First-principles data

Q: What does r²SCAN with half a core hole give for the O atom (of those within 4 Å) whose 1s level changes most at an O vacancy (charge +2) in non-crystalline In-Zn oxide of metal composition In:Zn = 1:3 (remark: such values missed their lab check; a learned potential made the glass; some sites include a lasting rearrangement of the glass)?
A: The average defect-induced shift in the oxygen K-edge absorption onset over the 4 sites with 2 In and 2 Zn bonded neighbours, each referenced to the same atom without the defect is -0.24 eV, the average defect-induced shift in the oxygen K-edge absorption onset over the 6 sites with 1 In and 3 Zn bonded neighbours, each referenced to the same atom without the defect is 0.10 eV, the shift of the onset of the O K-edge absorption (relative to the same atom without the defect, mean over the 3 sites where it's bonded to 4 Zn) is -0.50 eV, the mean O K-edge XAS centroid shift over 16 sites, relative to the same atom in the defect-free structure is -0.12 eV, the O K-edge absorption centroid shift relative to the same atom without the defect, minimum over 16 sites is -0.42 eV and the O K-edge absorption centroid shift relative to the same atom without the defect, maximum over 16 sites is 0.27 eV.

Task: estimate the DD-r²SCAN result for a palladium dopant on a silicon site (Pd_{Si}) in alpha-quartz silicon(IV) oxide [P3221, #154] (net spin 1 μB at charge -1 and 0 μB at charge -2, in a metastable form at charge -2) (remark: a lower electronic state was found; other motions may carry the capture; a lower state was found; such barriers missed their lab check, and real ones can be far lower).
Answer: nonradiative electron capture barrier in the Marcus approximation, charge state -1 before capture 1.17 eV

Task: estimate the r²SCAN ΔSCF on r²SCAN+rVV10 geometries result for an N atom (in N2; bonded to N, and to Co of the surface) of reacted N2O (split into N2 (on Co) and O (on Co)) on bare Co(0001) (coverage 1.19 per nm²) (remark: other products may be lower).
Answer: Fermi-referenced N 1s XPS binding energy calibrated to a single measured peak 400.11 eV

Q: What does hybrid DFT (HSE06) give for an extra O atom at an interstitial site in a stack of amorphous Ta2O5 between TiN(001) electrodes (1.9 Å from the electrode's outer plane at interface 1, 8.6×10¹³ per cm²) (remark: one site in one model; the defect moves or rebonds away from this site; not checked against measurements)?
A: The E_f(EF,electrode) relative to molecular O2 is -3.29 eV.

Q: What does hybrid DFT (HSE06) give for a nickel interstitial defect (Ni_{i}) in 4H-carborundum (in its lowest form at each charge) (remark: not checked against measurements)?
A: The lowest principal value of the elastic dipole tensor for q = +1, EF = E_VBM (positive = expansive) is 10.6 eV, the middle of the three eigenvalues of the elastic dipole P, charge state q = +1, Fermi level pinned at the VBM, P > 0 for expansion is 14.5 eV and the largest principal value of the elastic dipole tensor in charge state +1 with the Fermi level at the VBM (positive for lattice expansion) is 15.9 eV.

Task: estimate the optB88-vdW//rev-vdW-DF2 result for dissociation of adsorbed HCO into CH* and O* on Si-terminated t-MoSi2(112) (tetragonal) (remark: not checked against measurements; the surface itself rearranges).
Answer: surface reaction energy ΔE, each adsorbate in its own cell -1.47 eV

Task: estimate the hybrid DFT (HSE06) result for free-standing 1T-SnS2 ML with O2 in place of one S atom (remark: not checked against measurements).
Answer: E_form (neutral) relative to the isolated O2 molecule and α-S -2.02 eV

Q: What does r²SCAN+rVV10 give for acetylacetone (enol) adsorbed on aminated monoclinic HfO2(001), with 3.8 bridging NH2 and 3.8 bridging OH per nm² (coverage 0.95 per nm², intact) (remark: not checked against measurements; the surface is metastable, as it has a lower form; at best metastable, as a reacted form is lower in r2SCAN+rVV10)?
A: The adsorbate binding energy Eb (more negative = stronger binding) is -0.82 eV.